Computed values

orthorhombic strontium iridium oxide Sr2IrO5 in Pnma / r2SCAN+rVV10 / mean atomic volume 13 A^3/atom
Sr2GaN in Cmcm / DFT-r2SCAN / mean atomic volume 24 A^3/atom
orthorhombic potassium thulium silver selenide KTm2Ag3Se5 in Cmcm / r2SCAN+rVV10 / mean atomic volume 25 A^3/atom
monoclinic scandium hafnium silicide ScHfSi2 in P21/m / DFT-r2SCAN / mean atomic volume 17 A^3/atom